Computed values

- gallium(III) nitride, defect pair of Li on the Ga site and Sn on the Ga site, charge -1, Cs symmetry, local vibrational mode: the 9th highest of 9, in a phonon gap: r2SCAN (remark: its lab check passed, but had no case like this) harmonic frequency 412 cm-1, harmonic frequency with ⁶Li replacing ⁷Li at the defect's Li site 422 cm-1, harmonic LVM frequency for ¹⁵N instead of ¹⁴N at one nitrogen located 2.03 Å from the defect lithium 409 cm-1
- CH₃O adsorbed on Rh(211) precovered with 1.7 hfac per nm², 1.78 nm² cell, hfac: hexafluoroacetylacetonate: rev-vdW-DF2 (remark: the layer has a lower arrangement that the search missed; the search may have missed a lower arrangement of the layer) Bader charge on the adsorbate (net) -0.35 e, ΔΦ_ads -0.15 eV, harmonic ν_max of the adsorbate 3004 cm-1